First-principles data

Crystal, Symmetry, Case, Functional, Remark, Highest zone-center phonon [cm⁻¹]
rubidium orthovanadate (Rb3VO4), P-43m, -, vdW-DF, without LO-TO splitting, 771
Co5Al4Ge, P4/mmm, -, MACE-MPA-0 (machine-learned potential), without LO-TO splitting, 375
Mg4MnSe2Te3, Imm2, on the lattice of Cd4MnSe2Te3, r²SCAN, without LO-TO splitting, 287
Li2HgSnSeTe3, Cm, +2.4% uniaxial strain along [010], r²SCAN, without LO-TO splitting, 348
RbKPdBr4, Pmmm, at 3 GPa, HSE06, without LO-TO splitting, 263
ZrPdGe2, P4/nmm, -, PBEsol, without LO-TO splitting, 239
In2Ga3P3Bi2, R3m, -, r²SCAN, without LO-TO splitting, 350
RuAl2, I4/mmm, -2.25% uniaxial strain along [110], LDA, without LO-TO splitting, 454